Q: What does r²SCAN+rVV10 give for LuAgBr4 [P2/c]?
A: The magnetic moment per atom is 0.00 μ_B/atom.

Q: What does r²SCAN+rVV10 give for Bi2ZnTe4 (bismuth zinc telluride) [P3m1]?
A: The magnetic moment per atom is 0.00 μ_B/atom.

Q: What does r²SCAN+rVV10 give for CsRbH2 (cesium rubidium hydride) [P4/mmm]?
A: The magnetic moment per atom is 0.00 μ_B/atom.

Q: What does PBE+U give for CoF4 [P21/c] (remark: the magnetic order is undecided)?
A: The magnetic moment per atom is 0.60 μ_B/atom.

Q: What does r2SCAN give for trirutile Cr2O6W?
A: The magnetic moment per atom is 0.00 μ_B/atom.

Q: What does r2SCAN give for K2PbO3 (potassium lead oxide) [Pnma]?
A: The magnetic moment per atom is 0.00 μ_B/atom.

Q: What does r²SCAN+U give for Li5Mn4O10 [P1] (remark: the magnetic order is undecided)?
A: The magnetic moment per atom is 0.68 μ_B/atom.

Task: estimate the PBEsol result for Hf2Re3Ir intermetallic [P6_3/mmc].
Answer: magnetic moment per atom 0.00 μ_B/atom

Q: What does r2SCAN give for Fe2RuH6 (iron ruthenium hydride) [I4/mmm]?
A: The magnetic moment per atom is 0.00 μ_B/atom.

Task: estimate the PBE result for Zr3Pb [Pm-3m].
Answer: magnetic moment per atom 0.00 μ_B/atom

Task: estimate the r2SCAN result for AgMgVF6 (silver magnesium vanadium fluoride) [Imma].
Answer: magnetic moment per atom 0.00 μ_B/atom

Q: What does r²SCAN+rVV10 give for Cs3PtO4 (cesium platinum oxide) [I4/mmm]?
A: The magnetic moment per atom is 0.00 μ_B/atom.

Q: What does r²SCANh give for Mg7Al2O10 [P-1]?
A: The magnetic moment per atom is 0.00 μ_B/atom.

Q: What does r²SCAN+U+rVV10 give for Fr2MnF5 (francium manganese fluoride) [C2] (remark: the magnetic order is undecided)?
A: The magnetic moment per atom is 0.50 μ_B/atom.

Task: estimate the HSE06 result for K2BiScTe4 [R-3m].
Answer: magnetic moment per atom 0.00 μ_B/atom

Q: What does r2SCAN give for Rb2Sr4PbBi2 intermetallic [P-3m1]?
A: The magnetic moment per atom is 0.00 μ_B/atom.